Simulation summary

PET-OMat-S (machine-learned potential) predicts that a sheet of Ga6Te3SeS2 (remark: doubtful: the cell and its end members may not have kept one structure) has a mixing energy relative to isostructural Ga₂TeSe and Ga₂TeS sheets of -1.294 meV atom⁻¹.

PET-OMAD-S (machine-learned potential) gives rutile WO₂(100) (10.0 Å thick film) a surface energy of 1.7 J m-2.

r2SCAN predicts that Al on the Sn site (Al(Sn)) in SnGeSTe (space group R3m) (1/7 substitution) has a net spin magnetic moment per cell of 1 μB and a largest atomic spin magnetic moment of 0.140 μB.

MACE-MPA-0 (machine-learned potential) predicts that Al₂Ga₄SbPAs₄ (space group C2) has a volume per atom of 24 Å3/atom.

PBEsol gives the neutral Cu vacancy (V(Cu)) in InCuPI (space group I2₁2₁2₁) (32-atom supercell) a maximum host-atom displacement of 0.238 Å.

LDA gives the (010) surface of Sb4Se3Te3 (space group C2/m) (4.1 Å film) a calculated smallest direct gap of 1.293 eV.

PBE predicts that the (100) surface of TaWN2 (space group Imm2) (7.3 Å film) has a surface energy of 2.3 J m-2.

RPBE gives vanadium on the Re site in cubic ReO₃ (1/8 substitution) (remark: doubtful) a ΔE_sub of -1.4 eV.